First-principles data

[r²SCAN] amorphous Ga-Zn oxide (Ga:Zn = 1:1), Ga atom (neighbours O at 1.84, 1.85, 1.89 and 1.92 Å; nearest metal Ga at 3.14 Å; 4.67 Å from the defect) at an O vacancy (charge +1; the missing O was bonded to 2 Ga and 1 Zn; nearest metals Ga at 1.9 Å, Zn at 1.9 Å, Ga at 2.5 Å, Zn at 3.0 Å and Ga at 3.4 Å) (remark: a learned potential made the glass; this form is never the stable one in HSE06): spin-up minus spin-down s-electron count in the atomic PAW sphere = 0.001 electrons, l = 1 projected spin population in the atom's PAW augmentation sphere = 0.002 electrons, d component of the site-projected spin magnetisation (PAW sphere) = 0.001 electrons
[LAK on r2SCAN geometries] am-InGaZnO₄, Ga atom (neighbours O at 1.82, 1.88 and 1.90 Å; nearest metal Zn at 2.80 Å; 3.0 Å from the defect) with the most spin in its sphere at an O vacancy holding one H (charge 0; as H on metal; the missing O was bonded to 2 Ga and 1 Zn; nearest metals Ga at 1.9 Å, Zn at 2.5 Å, Ga at 2.9 Å, Ga at 3.0 Å and In at 3.6 Å) (remark: a learned potential made the glass; this form is never the stable one in HSE06): spin-up minus spin-down s-electron count in the atomic PAW sphere = 0.116 electrons, l = 1 projected spin population in the atom's PAW augmentation sphere = 0.118 electrons, d component of the site-projected spin magnetisation (PAW sphere) = 0.003 electrons
[HSE06 on r2SCAN geometries] amorphous In-Ga-Zn oxide (In:Ga:Zn = 5:1:3), Ga atom (neighbours O at 1.79, 1.84 and 1.84 Å; nearest metal In at 3.01 Å; 2.13 Å from the defect) with the most spin in its sphere at an O vacancy (charge +1; the missing O was bonded to 2 In, 1 Ga and 1 Zn; nearest metals Ga at 2.1 Å, In at 2.2 Å, In at 2.5 Å, Zn at 2.5 Å and In at 3.5 Å) (remark: a learned potential made the glass; the structure isn't a minimum in HSE06; it may ionize in a larger cell; this form is never the stable one in HSE06): spin-up minus spin-down s-electron count in the atomic PAW sphere = 0.031 electrons, l = 1 projected spin population in the atom's PAW augmentation sphere = 0.043 electrons, d component of the site-projected spin magnetisation (PAW sphere) = 0.014 electrons
[HSE06 on r2SCAN geometries] a-In–Ga–Zn–O with cation ratio In:Ga:Zn = 1:4:1, O atom (neighbours Ga at 1.84 Å (which has 4 O), Ga at 1.86 Å (4 O), Zn at 2.08 Å (5 O); 2.91 Å from the defect) at an O vacancy (charge +1; the missing O was bonded to 3 Ga and 1 Zn; nearest metals Ga at 1.7 Å, Ga at 2.0 Å, Ga at 2.4 Å, Zn at 2.6 Å and Ga at 3.6 Å) (remark: a learned potential made the glass; this form is never the stable one in HSE06): spin-up minus spin-down s-electron count in the atomic PAW sphere = 0.003 electrons, l = 1 projected spin population in the atom's PAW augmentation sphere = 0.049 electrons
[HSE06 on r2SCAN geometries] indium zinc oxide (amorphous, 1 In per 1 Zn), In atom (neighbours O at 2.03, 2.07, 2.10, 2.22 and 2.35 Å; H at 2.42 Å; nearest metal Zn at 3.18 Å; 2.42 Å from the defect) at interstitial H (charge 0; as H on metal; nearest metals Zn at 1.6 Å, Zn at 1.9 Å, In at 2.4 Å, Zn at 3.1 Å and Zn at 3.2 Å) (remark: a learned potential made the glass; the structure isn't a minimum in HSE06; this form is never the stable one in HSE06): spin-up minus spin-down s-electron count in the atomic PAW sphere = -0.004 electrons, l = 1 projected spin population in the atom's PAW augmentation sphere = -0.004 electrons, d component of the site-projected spin magnetisation (PAW sphere) = 0.002 electrons
[HSE06 on r2SCAN geometries] indium gallium oxide (amorphous, 1 In per 5 Ga), Ga atom (neighbours O at 1.81, 1.82 and 1.87 Å; nearest metal Ga at 2.74 Å; 1.84 Å from the defect) at an O vacancy (charge +1; the missing O was bonded to 3 Ga; nearest metals Ga at 1.8 Å, Ga at 2.2 Å, Ga at 2.4 Å, Ga at 3.4 Å and Ga at 3.5 Å) (remark: a learned potential made the glass; this form is never the stable one in HSE06): spin-up minus spin-down s-electron count in the atomic PAW sphere = 0.039 electrons, l = 1 projected spin population in the atom's PAW augmentation sphere = 0.075 electrons, d component of the site-projected spin magnetisation (PAW sphere) = 0.021 electrons
[LAK on r2SCAN geometries] a-In–Ga–Zn–O with cation ratio In:Ga:Zn = 1:3:2, O atom (neighbours Ga at 1.85 Å (which has 3 O), Zn at 2.01 Å (4 O), In at 2.05 Å (4 O); 2.82 Å from the defect) at an O vacancy holding one H (charge 0; as H on metal; the missing O was bonded to 2 Ga and 1 Zn; nearest metals Ga at 1.7 Å, Zn at 2.0 Å, Ga at 2.8 Å, Ga at 3.3 Å and Ga at 3.3 Å) (remark: a learned potential made the glass; it may ionize in a larger cell; this form is never the stable one in HSE06): spin-up minus spin-down s-electron count in the atomic PAW sphere = 0.008 electrons, l = 1 projected spin population in the atom's PAW augmentation sphere = 0.108 electrons
[LAK on r2SCAN geometries] gallium zinc oxide (amorphous, 5 Ga per 1 Zn), Zn atom (neighbours O at 1.93, 1.97, 2.01, 2.18 and 2.37 Å; nearest metal Ga at 2.95 Å; 4.99 Å from the defect) at an O vacancy holding one H (charge 0; as H on metal; the missing O was bonded to 2 Ga and 1 Zn; nearest metals Ga at 1.9 Å, Ga at 2.0 Å, Zn at 2.3 Å, Ga at 3.2 Å and Ga at 3.3 Å) (remark: a learned potential made the glass; it may ionize in a larger cell; this form is never the stable one in HSE06): spin-up minus spin-down s-electron count in the atomic PAW sphere = 0.005 electrons, l = 1 projected spin population in the atom's PAW augmentation sphere = 0.003 electrons, d component of the site-projected spin magnetisation (PAW sphere) = 0.001 electrons
[HSE06 on r2SCAN geometries] indium gallium oxide (amorphous, 2 In per 1 Ga), In atom (neighbours O at 2.09, 2.12, 2.16, 2.23 and 2.24 Å; nearest metal Ga at 3.16 Å; 4.3 Å from the defect) at an O vacancy (charge +1; the missing O was bonded to 1 In and 2 Ga; nearest metals Ga at 1.8 Å, Ga at 2.1 Å, In at 2.3 Å, In at 3.1 Å and In at 3.5 Å) (remark: a learned potential made the glass; it may ionize in a larger cell; this form is never the stable one in HSE06): spin-up minus spin-down s-electron count in the atomic PAW sphere = 0.004 electrons, l = 1 projected spin population in the atom's PAW augmentation sphere = 0.000 electrons, d component of the site-projected spin magnetisation (PAW sphere) = 0.000 electrons
[HSE06 on r2SCAN geometries] a-In–Ga–Zn–O with cation ratio In:Ga:Zn = 3:2:1, Ga atom (neighbours O at 1.85, 1.86 and 1.90 Å; nearest metal Ga at 3.03 Å; 2.02 Å from the defect) with the most spin in its sphere at an O vacancy holding two H (charge +1; as H2; the missing O was bonded to 2 In, 1 Ga and 1 Zn; nearest metals Ga at 2.0 Å, Zn at 2.6 Å, In at 2.8 Å, In at 3.1 Å and In at 3.6 Å) (remark: a learned potential made the glass; it may ionize in a larger cell; this form is never the stable one in HSE06): spin-up minus spin-down s-electron count in the atomic PAW sphere = 0.145 electrons, l = 1 projected spin population in the atom's PAW augmentation sphere = 0.121 electrons, d component of the site-projected spin magnetisation (PAW sphere) = 0.010 electrons
[LAK on r2SCAN geometries] gallium zinc oxide (amorphous, 2 Ga per 1 Zn), Ga atom (neighbours O at 1.76, 1.88 and 1.89 Å; nearest metal Ga at 2.88 Å; 1.39 Å from the defect) with the most spin in its sphere at an O vacancy (charge +1; the missing O was bonded to 2 Ga and 1 Zn; nearest metals Ga at 1.4 Å, Ga at 1.8 Å, Zn at 2.6 Å, Ga at 3.5 Å and Zn at 3.6 Å) (remark: a learned potential made the glass; this form is never the stable one in HSE06): spin-up minus spin-down s-electron count in the atomic PAW sphere = 0.051 electrons, l = 1 projected spin population in the atom's PAW augmentation sphere = 0.077 electrons, d component of the site-projected spin magnetisation (PAW sphere) = 0.014 electrons
[HSE06 on r2SCAN geometries] a-In–Ga–Zn–O with cation ratio In:Ga:Zn = 2:1:3, O atom (neighbours Ga at 1.86 Å (which has 4 O), Ga at 1.86 Å (4 O), In at 2.11 Å (4 O); 3.76 Å from the defect) at an O vacancy holding one H (charge 0; as H on metal; the missing O was bonded to 3 In and 1 Zn; nearest metals In at 2.0 Å, In at 2.1 Å, Zn at 2.4 Å, Zn at 3.2 Å and Zn at 3.2 Å) (remark: a learned potential made the glass; it may ionize in a larger cell; this form is never the stable one in HSE06): spin-up minus spin-down s-electron count in the atomic PAW sphere = 0.009 electrons, l = 1 projected spin population in the atom's PAW augmentation sphere = 0.046 electrons